Simulation summary

| Crystal | Symmetry | Case | Theory | Remark | Result |
|---|---|---|---|---|---|
| slab model of the orthorhombic Pca21 Hf0.5Zr0.5O2 (001) surface (free-standing, 6 cation layers) | - | polarization along the c axis, alternating Hf/Zr layers, per 26 Å² surface cell: 3 adsorbed H2O per side, 1 H⁺ moved from the positive to the negative side | LDA on r2SCAN+rVV10 geometries | not checked against measurements; some molecules are loosely bound and turn easily; sensitive to the arrangement of H | ΔE_vac (P+ surface minus P− surface) 0.92 eV |
| aqueous [B(C3H2O4)(OH)2]⁻ | - | tetrahedral, singlet, ligand bound by 2 carboxyl O; ligand, in any protonation state: malonate | B3LYP-D4/C-PCM with no outer waters | - | bond distance d(O–H) for the H with the most positive atomic charge 0.967 angstrom; ZPE 231.6 kJ/mol; CN_B 4 |
| Nb5Ga3 | I4/mcm | r2SCAN structure | r2SCAN + Boltzmann transport with a constant mean free path | this method missed its lab check; may not be converged; the bands' parts of the mean Hall coefficient nearly cancel, so unequal scattering could change even its sign; so anisotropic that a polycrystal's value can lie far from the mean | Hall carrier density at 295 K from the absolute value of the average Hall coefficient 11.8 ×10²² cm⁻³; Hall mobility per nanometre of carrier mean free path (T = 295 K) 0.241 cm² V⁻¹ s⁻¹ |
| fragmentation of a C6 chain adsorbed on Si-terminated TaSi2(10-12) into surface-bound CCCCC and adsorbed atomic carbon | - | chain-C6: a chain of bare carbon atoms | RPBE//rev-vdW-DF2 | the surface itself rearranges | intrinsic activation energy of the surface step, from the adsorbed reactant 1.96 eV |
| amorphous In-Zn oxide (In:Zn = 1:3) | - | Zn atom (bonded to 4 O; 2.58 Å from the defect) at interstitial H (charge -1; as H on metal; nearest metals Zn at 1.7 Å, Zn at 1.8 Å, Zn at 2.5 Å, Zn at 2.6 Å and Zn at 3.0 Å) | HSE06 on r2SCAN geometries | such values missed their lab check; a learned potential made the glass; usually not the lowest form at this charge; includes a lasting rearrangement of the glass; the sign means little, as η is near 1 | C_Q (e²qQ/h) of ⁶⁷Zn 20.7 MHz |
| amorphous oxide with a metal composition of In:Ga:Zn = 1:2:1 | - | H atom (neighbours Zn at 1.69 Å (which has 4 O); nearest O at 2.30 and 2.34 Å) with the most spin in its sphere at interstitial H (charge 0; as H on metal; nearest metals Zn at 1.7 Å, Zn at 2.6 Å, Ga at 2.9 Å, Ga at 3.2 Å and Zn at 3.3 Å) | r2SCAN | a learned potential made the glass; the structure isn't a minimum in HSE06; this form is never the stable one in HSE06 | isotropic hyperfine coupling a_iso(¹H) 951 MHz; ¹H A-tensor principal value (smallest by absolute value) 946 MHz; middle eigenvalue of the ¹H hyperfine matrix (ordered by magnitude) 952 MHz; A_max(¹H) (hyperfine principal value of largest magnitude) 955 MHz |
| palladium monosilicide (PdSi) | No. 62 | at stoichiometry | PBEsol + transition-state theory with r2SCAN vibrations | the same calculation in r2SCAN missed its lab check on diffusion in compounds; a lower path may exist | local Arrhenius slope −k_B ∂ln D/∂(1/T) at 300 °C for net-transport, non-tracer D of whole formula units along a 2.60 eV; log10[D_f.u. (cm² s⁻¹)] for net mass transport, not tracer diffusion, at 100 °C, ∥ a -36.8; log10[D_f.u. (cm² s⁻¹)] for net mass transport, not tracer diffusion, at 300 °C, ∥ a -24.5; log10[D_f.u. (cm² s⁻¹)] for net mass transport, not tracer diffusion, at 400 °C, ∥ a -21.1 |
| elemental silicon-I | - | manganese at a substitutional site | r2SCAN with HSE06 band edges | this method missed its lab check on levels | zero-phonon line for hole capture in charge state -1 0.83 eV; relaxation energy for hole capture in charge state -1 0.11 eV; avg. phonon energy (h⁺ capture at q = -1) 37 meV; lower bound on the Huang–Rhys factor S for hole capture in charge state -1 3.0; classical hole capture barrier (q = -1) 1.15 eV; emission FWHM at 300 K for hole capture in charge state -1 0.19 eV |